Computed values

According to AM05, CuInBr4 (I-4) has an electron effective mass m* of 0.50 m_e.
At the LDA level, MnZnS2 (P3m1) (spins alternating (10-10) planes) (remark: doubtful: it includes the strain energy of another functional's geometry) shows an energy relative to the FM-initialized state of -297.5 meV per Mn atom.